First-principles data

AcMgPtZn2 [Imm2] / r2SCAN / width of the hyperbolic region: 0.00 eV / ⟨ε_2^inter⟩ (800–2500 nm): 47
Sr2NiPt3Sn4 [P-4m2] / r2SCAN / width of the hyperbolic region: 0.00 eV / ⟨ε_2^inter⟩ (800–2500 nm): 37
YMgRh2 [P4/mmm] / r2SCAN / width of the hyperbolic region: 0.00 eV / ⟨ε_2^inter⟩ (800–2500 nm): 25
SrPtZn6 [P4/mmm] / r2SCAN / width of the hyperbolic region: 0.00 eV / ⟨ε_2^inter⟩ (800–2500 nm): 43
SrMg3Al2 [C2/m] / r2SCAN / width of the hyperbolic region: 0.00 eV / ⟨ε_2^inter⟩ (800–2500 nm): 37
Ca3Au8Al3 [C2/m] / r2SCAN / width of the hyperbolic region: 0.00 eV / ⟨ε_2^inter⟩ (800–2500 nm): 51
La2Pt3AuAl4 [P-4m2] / r2SCAN / width of the hyperbolic region: 0.00 eV / ⟨ε_2^inter⟩ (800–2500 nm): 38
Ti4SbAsN2 [P-6m2] / r2SCAN / width of the hyperbolic region: 0.00 eV / ⟨ε_2^inter⟩ (800–2500 nm): 39
Ta2WMo [P4/mmm] / r2SCAN / width of the hyperbolic region: 0.00 eV / ⟨ε_2^inter⟩ (800–2500 nm): 27
NbVW4 [P4/mmm] / r2SCAN / width of the hyperbolic region: 0.00 eV / ⟨ε_2^inter⟩ (800–2500 nm): 42
Mg2In5Bi5 [C2/m] / r2SCAN+rVV10 / width of the hyperbolic region: 0.00 eV / ⟨ε_2^inter⟩ (800–2500 nm): 55
Mg8Pt2Au [C2/m] / r2SCAN / width of the hyperbolic region: 0.00 eV / ⟨ε_2^inter⟩ (800–2500 nm): 38
Sr2Pd3Sn4 [Fmmm] / r2SCAN / width of the hyperbolic region: 0.00 eV / ⟨ε_2^inter⟩ (800–2500 nm): 32
Ba2Pt6BSb [R-3m] / r2SCAN / width of the hyperbolic region: 0.00 eV / ⟨ε_2^inter⟩ (800–2500 nm): 36
La3Ir2CuIn3 [P-62m] / r2SCAN / width of the hyperbolic region: 0.00 eV / ⟨ε_2^inter⟩ (800–2500 nm): 35
ScZrCu [Fmmm] / r2SCAN / width of the hyperbolic region: 0.00 eV / ⟨ε_2^inter⟩ (800–2500 nm): 59